formula & space group & system & method & remark & ²⁹Si a$_{iso}$ [MHz] & axial component b of the ²⁹Si hyperfine tensor (A∥ = a + 2b) [MHz] \\
\hline
4H-SiC & P6$_{3}$mc & nearest-neighbor V$_{C}$–Mg$_{Si}$ pair, 4H polytype, charge -1, spin 1/2, on the hexagonal site of C and the quasi-cubic site of Si, about Cs symmetry, nucleus: Si with 4 C at 1.88 to 1.89 Å, 3.03 Å from the atom with the most spin, mean of 2 alike & r²SCAN on HSE06 geometries & the isotropic part lacks core polarization & -23.7 & -2.02 \\
Si & - & nearest-neighbor N$_{i}$–Sb$_{Si}$ pair, charge +1, spin 1/2, about Cs symmetry, nucleus: Si with 1 N at 1.73 Å and 2 Si at 2.29 Å, with the most spin & PBEsol on HSE06 geometries & sensitive to the k-mesh; the isotropic part lacks core polarization & -89.7 & -33.0 \\
beta-Si$_{3}$N$_{4}$ & - & C$_{i}$ center, charge +1, spin 1/2, about C1 symmetry, nucleus: Si with 4 N at 1.71 to 1.89 Å, 2.74 Å from the atom with the most spin & DD-PBE0 on HSE06 geometries & the isotropic part lacks core polarization & -52.2 & -2.74 \\
low quartz (SiO$_{2}$) & - & Si$_{i}$ center, charge +1, spin 1/2, about C1 symmetry, nucleus: Si with 3 O at 1.59 to 1.62 Å and 1 Si at 2.30 Å, 2.3 Å from the atom with the most spin & PBEsol on HSE06 geometries & the state is in doubt; the isotropic part lacks core polarization & -269 & -15.7 \\
zinc-blende Si$_{0.5}$Ge$_{0.5}$ & F$\bar{4}$3m & nearest-neighbor H$_{i}$–P$_{Si}$ pair, an ordered alloy, charge +1, spin 1/2, about C3v symmetry, nucleus: Si with 4 Ge at 2.36 to 2.40 Å, 2.36 Å from the atom with the most spin, mean of 3 alike & HSE06 & this charge is never the stable one; the isotropic part lacks core polarization & 10.5 & -0.92 \\
sinoite (Si$_{2}$N$_{2}$O) & - & nearest-neighbor V$_{Si}$–V$_{O}$ pair, charge 0, spin 1, about C1 symmetry, nucleus: Si with 1 O at 1.63 Å and 3 N at 1.69 to 1.74 Å, 1.69 Å from the atom with the most spin, the lower in isotropic coupling's size of 2 such & HSE06 & the ground state is unsure; the isotropic part lacks core polarization & 15.5 & -1.28 \\